Computed values

At the HISS level, MgTiBr6 (R-3) shows an elastic Debye temperature of 227.6 K.
According to DD-r2SCANH, C14H8Te2 (P21/c, monoclinic) has a theoretical smallest direct gap of 3.604 eV.
According to r2SCAN, ScPb2TaO6 (P4/mmm) (at 8 GPa) has a lattice constant a of 4.004 Å, a lattice constant c of 8.070 Å, a density of 9.452 g/cm³, a mean distance to the nearest neighbour of 2.120 Å, a shortest distance from Pb to its first shell of neighbours of 2.678 Å and a longest distance from Pb to its first shell of neighbours of 3.016 Å.
According to r2SCAN, Rh1 Ru5 (C2/m, monoclinic) (+1.2% equibiaxial strain in (001)) has a volume of 13.7 Å³/atom.
At the HSE06+D3(BJ) level, C2 N2 Se3 (Pnma, orthorhombic) shows a theoretical smallest direct gap of 2.996 eV.
At the r2SCAN+SOC level, Au8 Cd3 (C2/m, monoclinic) (remark: doubtful: it includes the strain energy of another functional's geometry) shows an energy of formation of -0.15 eV/atom.
At the LDA level, S2 Se2 Sn1 V1 (P-3m1, trigonal) shows an elastic constant C13 of 19.26 GPa, an elastic constant C33 of 39.78 GPa, an elastic constant C44 of 15.66 GPa, a largest spin moment on one atom of 0.780 μB, a magnetocrystalline anisotropy per volume (positive for an easy axis) of -0.231 MJ/m³ and an orbital moment of the most magnetic element of -0.005 μB.
At the r2SCAN+rVV10 level, Nb1 Se6 Sn2 Ta1 Te2 (P3m1, trigonal) shows a density of states within about 0.4 eV of the Fermi level of 0.356 states/eV per atom.